Relaxed structures from a DFT study of the reaction GaCH3(g) → GaCH3* (adsorption of a growth species) on clean InP(111)A-2×2

They can include metastable forms and reference structures, such as a clean host or a free molecule. Learned potentials proposed many of the starting structures, and made any amorphous part.

A slab (CGaH12In45P48), relaxed in r2SCAN+rVV10 with the first 33 atoms held:
107
Lattice="14.4172 0 0 7.2086 12.4857 0 0 0 27.5" pbc="T T F"
H 7.209 0 6
H 3.604 2.081 6
H 10.813 2.081 6
H 14.417 4.162 6
H 3.604 6.243 6
H 10.813 6.243 6
H 7.209 8.324 6
H 10.813 10.405 6
H 18.022 10.405 6
P 0 0 7.43
P 7.209 0 7.43
P 3.604 2.081 7.43
P 10.813 2.081 7.43
P 7.209 4.162 7.43
P 14.417 4.162 7.43
P 3.604 6.243 7.43
P 10.813 6.243 7.43
P 7.209 8.324 7.43
P 14.417 8.324 7.43
P 10.813 10.405 7.43
P 18.022 10.405 7.43
In 2.403 0 8.28
In 9.611 0 8.28
In 6.007 2.081 8.28
In 13.216 2.081 8.28
In 2.403 4.162 8.28
In 9.611 4.162 8.28
In 6.007 6.243 8.28
In 13.216 6.243 8.28
In 9.611 8.324 8.28
In 16.82 8.324 8.28
In 6.007 10.405 8.28
In 13.216 10.405 8.28
P 2.464 0.01 10.832
P 5.98 2.036 10.837
P 13.192 2.133 10.835
P 9.679 4.153 10.832
P 16.817 4.159 10.801
P 13.19 6.185 10.833
P 5.972 6.291 10.833
P 9.612 8.322 10.799
P 16.868 8.318 10.836
P 20.389 10.359 10.836
P 13.192 10.461 10.834
P 16.82 12.483 10.8
In 12.035 0.01 11.636
In 8.401 2.098 11.632
In 4.82 4.162 11.639
In 8.398 6.21 11.608
In 12.048 8.322 11.612
In 8.399 10.434 11.604
In 15.611 10.384 11.644
In 15.607 2.063 11.656
In 15.605 6.254 11.651
In 4.808 0.005 11.813
In 12.022 4.158 11.828
In 19.213 8.324 11.805
P 11.998 0.018 14.196
P 8.417 2.063 14.191
P 15.589 2.148 14.204
P 4.783 4.16 14.201
P 8.437 6.227 14.161
P 15.613 6.214 14.205
P 12.033 8.319 14.164
P 8.408 10.424 14.165
P 15.62 10.392 14.198
P 4.809 0.024 14.346
P 12.025 4.162 14.349
P 19.2 8.328 14.335
In 14.416 0.043 14.998
In 7.204 4.151 14.988
In 7.249 8.311 14.977
In 10.808 10.365 15.022
In 3.54 2.124 15.14
In 17.982 6.205 15.143
In 10.829 6.283 15.112
In 14.425 8.286 15.076
In 17.997 10.462 15.135
In 14.471 12.469 15.129
In 10.789 2.067 15.155
In 14.424 4.219 15.3
P 14.378 0.042 17.613
P 7.19 4.103 17.607
P 14.409 8.176 17.648
P 7.4 8.298 17.579
P 10.768 10.234 17.623
P 10.651 1.873 17.737
P 3.442 2.329 17.739
P 17.856 6.025 17.732
P 10.913 6.397 17.661
P 17.898 10.677 17.725
P 14.737 12.472 17.717
In 2.49 0.03 17.832
In 5.885 1.847 17.802
In 9.744 4.201 17.827
P 14.72 4.185 17.801
In 5.899 6.281 17.805
In 16.944 8.369 17.804
In 20.348 10.33 17.812
In 13.317 10.423 17.816
In 13.106 2.368 17.851
Ga 9.658 8.219 18.47
In 13.302 6.082 19.201
C 9.544 8.36 20.43
H 9.04 9.283 20.721
H 8.985 7.514 20.835
H 10.546 8.349 20.861
